DFT results

Compound  Case  Theory  Remark  Binding energy Eb of the silicon 2p3/2 level with respect to the vacuum level of the surface without adsorbates (calibrated to one measured line) [eV]  Binding energy offset of the silicon 2p3/2 photoemission peak from the substrate's own peak [eV]
bare Si(111), with adatoms and rest atoms (2×2)  surface Si atom (bonded to 4 Si; 2.0 Å below the adsorbate-free surface's top heavy atom; one of 2 alike) beside reacted BCl3 (split into BCl2 (on Si) and Cl (on Si)), coverage 0.65 per nm²  PBEsol ΔSCF on r²SCAN+rVV10 geometries  its lab check passed, but had no case like this; the real surface's full reconstruction is left out; other products may be lower  104.09  -0.13